interstitial F at the coincidence interface of B20 CoSi(001) with Ta-terminated WC-type TaN(0001) (one solute atom per 1.54 nm², matched at 8:21 surface cells, rotated by 0°, TaN strained by -0.5% and -1.5%) was studied in DFT (PBEsol) (remark: the same calculation in r2SCAN missed its lab check; an idealized interface, with no sites tried inside the TaN; the interface was relaxed in a higher electronic state; the conductor would break within itself first), where its Δ(2γ_int) per solute atom in the Rice-Wang model, solute on the CoSi fracture surface (negative = embrittling) equals -2.39 eV.
Within DFT (r2SCAN), Cl at the Cu Σ3 (111)[1-10] symmetric tilt GB (fcc) (one segregated atom for every 0.66 nm² of boundary) (remark: only its sign was checked against measurements) is found to have an effect of solute on work of separation, per solute atom, Rice-Wang (positive = cohesion-enhancing, negative = embrittling), ground-state solute site on either fracture surface of -3.82 eV and a Δ(2γ_int), solute at its most stable site on either fracture surface of -0.92 J m⁻².
W substituting for Sc at the Σ5 (310)[001] symmetric tilt grain boundary in L12 Al3Sc (one solute atom per 1.06 nm²) was studied in RPBE (remark: not checked against measurements), where its effect of solute on work of separation, per solute atom, Rice-Wang (positive = cohesion-enhancing, negative = embrittling), ground-state solute site on either fracture surface equals 0.09 eV.
Within RPBE, Cl substituting for Si at the Σ5 (310)[001] symmetric tilt grain boundary in fluorite NiSi2 (one segregated atom for every 0.92 nm² of boundary) (remark: not checked against measurements; the fracture surfaces are metastable; the cut leaves faces that lie above the crystal's plain ones) is found to have an effect of solute on work of separation, per solute atom, Rice-Wang (positive = cohesion-enhancing, negative = embrittling), ground-state solute site on either fracture surface of -2.33 eV.
O segregated to the coincidence interface between Ru(0001) and Ta-terminated TaN(0001) in the WC structure (one solute per 1.01 nm² of interface, lattice-matched at 16:13 surface cells with a 13.9° twist, mismatch strain of 2.2% and 2.2% taken up by TaN) was studied in RPBE (remark: the same calculation in r2SCAN missed its lab check; an idealized interface, with no sites tried inside the TaN; the conductor would break within itself first), where its Δ(2γ_int) per solute atom in the Rice-Wang model, solute on the TaN fracture surface (negative = embrittling) equals -3.16 eV.
F-doped Σ9 (114)[1-10] symmetric tilt grain boundary in bcc W (one segregated atom for every 0.85 nm² of boundary) was studied in RPBE (remark: only its sign in r2SCAN was checked against measurements), where its effect of solute on work of separation, per solute atom, Rice-Wang (positive = cohesion-enhancing, negative = embrittling), ground-state solute site on either fracture surface equals -4.03 eV.
interstitial O at the coherent interface of C54 TiSi2(001) with O-terminated α-quartz SiO2(0001) (one solute atom per 0.59 nm², matched at 1:1 surface cells, rotated by 0.1°, SiO2 strained by -2.9% and -3.4%, with a the shortest axis and c the longest) was studied in DFT (r2SCAN) (remark: this method missed its lab check; an idealized interface, with no sites tried inside the SiO2; the fracture surfaces are metastable; the host has moments that may be an artifact; the conductor would break within itself first; the bare oxygen-rich face may have a lower form), where its Δ(2γ_int) per solute atom in the Rice-Wang model, solute on the TiSi2 fracture surface (negative = embrittling) equals -0.77 eV and its change in Griffith work of interfacial separation due to the solute, per unit area, solute on the TiSi2 free surface after cleavage equals -0.21 J m⁻².
interstitial O at the coincidence interface of C54 TiSi2(001) with bcc Ta(110) (one solute atom per 1.18 nm², matched at 6:15 surface cells, rotated by 10.7°, Ta strained by 1.6% and 0.2%, with a the shortest axis and c the longest) was studied in DFT (PBEsol) (remark: the same calculation in r2SCAN missed its lab check; an idealized interface, with no sites tried inside the Ta; the conductor would break within itself first), where its Δ(2γ_int) per solute atom in the Rice-Wang model, solute on the TiSi2 fracture surface (negative = embrittling) equals -0.65 eV.
Cu solute at the Ru(0001)∥bcc-Ta(110) CSL interface (0.76 nm² of interface per solute atom, supercell with 6:5 surface cells, rotation angle 19.5°, in-plane strains in Ta of 0.2% and -1.8%) was studied in DFT (r2SCAN) (remark: this method missed its lab check; an idealized interface, with no sites tried inside the Ta; the conductor would break within itself first), where its Rice-Wang ΔW_sep per solute, solute retained on the cleaved Ru surface (< 0 embrittling) equals -0.42 eV and its ΔW_sep (solute on the Ru fracture surface) equals -0.09 J m⁻².
fluorine at the coincidence-lattice interface of rhodium (111) with the tantalum-terminated (0001) face of WC-type TaN (one solute per 1.00 nm² of interface, lattice-matched at 16:13 surface cells with a 13.9° twist, mismatch strain of 1.5% and 1.5% taken up by TaN) was studied in RPBE (remark: the same calculation in r2SCAN missed its lab check; an idealized interface, with no sites tried inside the TaN; the conductor would break within itself first), where its Δ(2γ_int) per solute atom in the Rice-Wang model, solute on the TaN fracture surface (negative = embrittling) equals -3.19 eV.
Within RPBE, Ta at the Σ11 (113)[1-10] symmetric tilt grain boundary in fcc Ir (one solute atom per 0.86 nm²) (remark: only its sign in r2SCAN was checked against measurements) is found to have a Rice-Wang change in work of separation per solute atom, solute left in its as-cleaved position (negative if embrittling) of 0.74 eV.
interstitial hydrogen at the coincidence boundary between RuAl(110) and the N-terminated TiN(111) surface (one solute per 1.64 nm² of interface, lattice-matched at 13:21 surface cells with a 11.3° twist, mismatch strain of 1.7% and -1.2% taken up by TiN) was studied in DFT (r2SCAN) (remark: this method missed its lab check; an idealized interface, with no sites tried inside the TiN; the host has moments that may be an artifact), where its Δ(2γ_int) per solute atom in the Rice-Wang model, solute on the RuAl fracture surface (negative = embrittling) equals -0.84 eV and its change in Griffith work of interfacial separation due to the solute, per unit area, solute on the RuAl free surface after cleavage equals -0.08 J m⁻².